Computed values

[DFT (r2SCAN)] KInSe2 [P-3m1], on the lattice of KScSe2 (remark: without LO-TO splitting): top optical phonon = 205 cm⁻¹